DFT results

We ran LAK with a full core hole on r²SCAN geometries on an O atom (of a hydroxyl; neighbours Zn at 2.06 Å (which has 4 O), In at 2.23 Å (6 O), In at 2.31 Å (6 O); H at 0.980 Å; 0.98 Å from the defect) at interstitial H (charge +1; as a hydroxyl; nearest metals In at 2.6 Å, Zn at 2.6 Å, In at 2.7 Å, In at 3.1 Å and In at 3.2 Å) in In-Zn-O in the amorphous phase (In:Zn at. ratio 2:1) (remark: such values missed their lab check; a learned potential made the glass; includes a lasting rearrangement of the glass) and found that its shift of the onset of the O K-edge absorption (relative to the same atom without the defect) is 1.81 eV and its shift of the centroid of the O K-edge absorption (relative to the same atom without the defect) is 1.17 eV.
When an O atom (of a hydroxyl; neighbours In at 2.16 Å (which has 6 O), In at 2.30 Å (5 O), In at 2.37 Å (6 O); H at 0.979 Å; 0.98 Å from the defect) at interstitial H (charge +1; as a hydroxyl; nearest metals In at 2.5 Å, In at 2.5 Å, In at 2.6 Å, In at 3.1 Å and Ga at 3.3 Å) in amorphous oxide with a metal composition of In:Ga:Zn = 3:2:1 is calculated with r²SCAN with half a core hole (remark: such values missed their lab check; a learned potential made the glass), the shift of the onset of the O K-edge absorption (relative to the same atom without the defect) is 2.16 eV and the shift of the centroid of the O K-edge absorption (relative to the same atom without the defect) is 1.58 eV.
When an O atom (of a hydroxyl; neighbours Zn at 1.97 Å (which has 4 O), Zn at 2.07 Å (4 O), In at 2.27 Å (5 O); H at 0.969 Å; 0.97 Å from the defect) at interstitial H (charge +1; as a hydroxyl; nearest metals Zn at 2.4 Å, Zn at 2.5 Å, Zn at 2.7 Å, In at 2.8 Å and Zn at 3.0 Å) in amorphous In-Zn oxide (In:Zn = 1:3) is calculated with r²SCAN with a full core hole (remark: such values missed their lab check; a learned potential made the glass), the shift of the onset of the O K-edge absorption (relative to the same atom without the defect) is 1.70 eV and the shift of the centroid of the O K-edge absorption (relative to the same atom without the defect) is 0.98 eV.
When an O atom (of a hydroxyl; neighbours Zn at 1.97 Å (which has 4 O), Zn at 2.06 Å (4 O), Ga at 2.10 Å (5 O); H at 0.984 Å; 0.98 Å from the defect) at interstitial H (charge +1; as a hydroxyl; nearest metals Zn at 2.3 Å, Zn at 2.5 Å, Ga at 2.7 Å, Ga at 3.0 Å and In at 3.0 Å) in amorphous InGaZnO4 (cooled at 270 K/ps) is calculated with r²SCAN with a full core hole (remark: such values missed their lab check; a learned potential made the glass), the shift of the onset of the O K-edge absorption (relative to the same atom without the defect) is 2.15 eV and the shift of the centroid of the O K-edge absorption (relative to the same atom without the defect) is 0.32 eV.
We ran r²SCAN with half a core hole on an O atom (neighbours Zn at 1.96 Å (which has 4 O), In at 2.15 Å (5 O), In at 2.27 Å (6 O), In at 2.33 Å (6 O); 2.14 Å from the defect) at an O vacancy (charge +2; the missing O was bonded to 2 In and 2 Zn; nearest metals Zn at 2.2 Å, In at 2.3 Å, In at 2.5 Å, Zn at 2.5 Å and In at 3.4 Å) in amorphous oxide with a metal composition of In:Ga:Zn = 10:1:1 (remark: such values missed their lab check; a learned potential made the glass) and found that its shift of the onset of the O K-edge absorption (relative to the same atom without the defect) is -0.31 eV and its shift of the centroid of the O K-edge absorption (relative to the same atom without the defect) is -0.49 eV.
When an O atom (neighbours Ga at 1.86 Å (which has 4 O), In at 2.07 Å (6 O), In at 2.09 Å (6 O); 2.92 Å from the defect) at an O vacancy (charge +2; the missing O was bonded to 4 In; nearest metals In at 2.5 Å, In at 2.6 Å, In at 2.7 Å, In at 2.8 Å and Ga at 2.9 Å) in In-Ga-O in the amorphous phase (In:Ga at. ratio 3:1) is calculated with LAK with a full core hole on r²SCAN geometries (remark: such values missed their lab check; a learned potential made the glass), the shift of the onset of the O K-edge absorption (relative to the same atom without the defect) is -0.59 eV and the shift of the centroid of the O K-edge absorption (relative to the same atom without the defect) is 0.49 eV.
When an O atom (neighbours Ga at 1.85 Å (which has 4 O), Zn at 1.97 Å (3 O), Zn at 2.06 Å (3 O), Zn at 2.09 Å (5 O); 2.75 Å from the defect) at an O vacancy (charge 0; the missing O was bonded to 1 Ga and 2 Zn; nearest metals Ga at 1.5 Å, Zn at 1.6 Å, Zn at 2.0 Å, Ga at 3.1 Å and Zn at 3.6 Å) in Ga-Zn-O in the amorphous phase (Ga:Zn at. ratio 1:2) is calculated with LAK with a full core hole on r²SCAN geometries (remark: such values missed their lab check; a learned potential made the glass), the shift of the onset of the O K-edge absorption (relative to the same atom without the defect) is -0.55 eV and the shift of the centroid of the O K-edge absorption (relative to the same atom without the defect) is 0.00 eV.
When an O atom (neighbours Ga at 2.01 Å (which has 4 O), Ga at 2.01 Å (4 O), Zn at 2.06 Å (4 O), Zn at 2.14 Å (4 O); 2.21 Å from the defect) at an O vacancy (charge +2; the missing O was bonded to 1 In, 1 Ga and 2 Zn; nearest metals Zn at 2.1 Å, Zn at 2.2 Å, In at 2.4 Å, Ga at 2.5 Å and In at 3.0 Å) in amorphous oxide with a metal composition of In:Ga:Zn = 2:1:3 is calculated with LAK with a full core hole on r²SCAN geometries (remark: such values missed their lab check; a learned potential made the glass), the shift of the onset of the O K-edge absorption (relative to the same atom without the defect) is -0.02 eV and the shift of the centroid of the O K-edge absorption (relative to the same atom without the defect) is -0.61 eV.
We ran r²SCAN with half a core hole on an O atom (of a hydroxyl; neighbours Zn at 2.05 Å (which has 4 O), In at 2.18 Å (6 O), In at 2.22 Å (5 O); H at 1.020 Å; 1.02 Å from the defect) at interstitial H (charge +1; as a hydroxyl; nearest metals Zn at 2.2 Å, In at 2.5 Å, Zn at 2.5 Å, In at 2.5 Å and In at 2.6 Å) in amorphous oxide with a metal composition of In:Ga:Zn = 5:1:6 (remark: such values missed their lab check; a learned potential made the glass) and found that its shift of the onset of the O K-edge absorption (relative to the same atom without the defect) is 1.60 eV and its shift of the centroid of the O K-edge absorption (relative to the same atom without the defect) is 1.34 eV.
We ran r²SCAN with half a core hole on an O atom (neighbours Ga at 1.86 Å (which has 4 O), In at 2.13 Å (5 O), In at 2.14 Å (6 O); 3.25 Å from the defect) at an O vacancy (charge +2; the missing O was bonded to 2 In and 1 Ga; nearest metals In at 2.1 Å, In at 2.4 Å, Ga at 2.8 Å, Ga at 3.1 Å and Zn at 3.3 Å) in amorphous oxide with a metal composition of In:Ga:Zn = 2:3:1 (remark: such values missed their lab check; a learned potential made the glass; includes a lasting rearrangement of the glass) and found that its shift of the onset of the O K-edge absorption (relative to the same atom without the defect) is -0.58 eV and its shift of the centroid of the O K-edge absorption (relative to the same atom without the defect) is 0.27 eV.
We ran r²SCAN with a full core hole on a hydroxyl's O at interstitial H (charge +1) in amorphous oxide with a metal composition of In:Ga:Zn = 1:3:2 (remark: such values missed their lab check; a learned potential made the glass; some sites include a lasting rearrangement of the glass) and found that its shift of the onset of the O K-edge absorption (relative to the same atom without the defect, mean over the 4 sites where it's bonded to 1 In, 1 Ga and 1 Zn) is 1.65 eV, its shift of the onset of the O K-edge absorption (relative to the same atom without the defect, mean over the 3 sites where it's bonded to 1 In and 1 Zn) is 1.86 eV, its shift of the onset of the O K-edge absorption (relative to the same atom without the defect, mean over the 5 sites where it's bonded to 1 In and 2 Zn) is 1.94 eV, its shift of the centroid of the O K-edge absorption (relative to the same atom without the defect, mean over 35 sites) is 0.86 eV, its shift of the centroid of the O K-edge absorption (relative to the same atom without the defect, lowest of 35 sites) is 0.35 eV and its shift of the centroid of the O K-edge absorption (relative to the same atom without the defect, highest of 35 sites) is 1.40 eV.
When an O atom (of a hydroxyl; neighbours Ga at 1.89 Å (which has 4 O), Zn at 2.02 Å (4 O), Zn at 2.20 Å (5 O); H at 1.007 Å; 1.01 Å from the defect) at interstitial H (charge +1; as a hydroxyl; nearest metals Ga at 2.4 Å, Zn at 2.5 Å, Zn at 2.5 Å, Ga at 2.6 Å and Ga at 2.8 Å) in Ga-Zn-O in the amorphous phase (Ga:Zn at. ratio 5:1) is calculated with r²SCAN with a full core hole (remark: such values missed their lab check; a learned potential made the glass), the shift of the onset of the O K-edge absorption (relative to the same atom without the defect) is 1.98 eV and the shift of the centroid of the O K-edge absorption (relative to the same atom without the defect) is 0.98 eV.
We ran r²SCAN with a full core hole on an O atom (of a hydroxyl; neighbours In at 2.11 Å (which has 6 O), In at 2.20 Å (6 O), In at 2.33 Å (6 O); H at 0.974 Å; 0.97 Å from the defect) at interstitial H (charge +1; as a hydroxyl; nearest metals In at 2.5 Å, In at 2.6 Å, In at 2.6 Å, In at 3.0 Å and In at 3.4 Å) in am-In₂O₃ (remark: such values missed their lab check; a learned potential made the glass) and found that its shift of the onset of the O K-edge absorption (relative to the same atom without the defect) is 2.60 eV and its shift of the centroid of the O K-edge absorption (relative to the same atom without the defect) is 0.84 eV.
We ran r²SCAN with half a core hole on an O atom (of a hydroxyl; neighbours In at 2.17 Å (which has 6 O), In at 2.25 Å (6 O), In at 2.25 Å (5 O); H at 0.987 Å; 0.99 Å from the defect) at interstitial H (charge +1; as a hydroxyl; nearest metals In at 2.6 Å, In at 2.7 Å, In at 2.7 Å, In at 2.8 Å and In at 2.8 Å) in amorphous In-Zn oxide (In:Zn = 5:1) (remark: such values missed their lab check; a learned potential made the glass) and found that its shift of the onset of the O K-edge absorption (relative to the same atom without the defect) is 2.55 eV and its shift of the centroid of the O K-edge absorption (relative to the same atom without the defect) is 1.50 eV.
We ran LAK with a full core hole on r²SCAN geometries on an O atom (neighbours Ga at 1.89 Å (which has 5 O), Ga at 1.90 Å (4 O), Zn at 2.02 Å (4 O), Zn at 2.09 Å (4 O); 3.89 Å from the defect) at an O vacancy (charge +2; the missing O was bonded to 2 Ga and 2 Zn; nearest metals Ga at 2.1 Å, Ga at 2.3 Å, Zn at 2.4 Å, Zn at 2.7 Å and Ga at 3.6 Å) in amorphous Ga-Zn oxide (Ga:Zn = 2:1) (remark: such values missed their lab check; a learned potential made the glass) and found that its shift of the onset of the O K-edge absorption (relative to the same atom without the defect) is 0.66 eV and its shift of the centroid of the O K-edge absorption (relative to the same atom without the defect) is 0.14 eV.
We ran r²SCAN with half a core hole on an O atom (neighbours Zn at 1.91 Å (which has 3 O), Zn at 1.98 Å (4 O), Zn at 2.05 Å (4 O), In at 2.27 Å (5 O); 1.65 Å from the defect) at an O vacancy (charge +2; the missing O was bonded to 4 Zn; nearest metals Zn at 1.9 Å, Zn at 2.2 Å, Zn at 2.5 Å, Zn at 2.5 Å and Zn at 3.3 Å) in In-Zn-O in the amorphous phase (In:Zn at. ratio 1:5) (remark: such values missed their lab check; a learned potential made the glass) and found that its shift of the onset of the O K-edge absorption (relative to the same atom without the defect) is 0.20 eV and its shift of the centroid of the O K-edge absorption (relative to the same atom without the defect) is -0.34 eV.
When an O atom (neighbours Ga at 1.83 Å (which has 4 O), Zn at 1.92 Å (4 O), Zn at 2.03 Å (4 O), Zn at 2.14 Å (3 O); 2.46 Å from the defect) at an O vacancy (charge 0; the missing O was bonded to 1 Ga and 2 Zn; nearest metals Zn at 1.6 Å, Zn at 1.6 Å, Ga at 2.4 Å, Zn at 2.7 Å and Zn at 2.8 Å) in amorphous Ga-Zn oxide (Ga:Zn = 1:5) is calculated with r²SCAN with a full core hole (remark: such values missed their lab check; a learned potential made the glass), the shift of the onset of the O K-edge absorption (relative to the same atom without the defect) is -0.31 eV and the shift of the centroid of the O K-edge absorption (relative to the same atom without the defect) is -0.16 eV.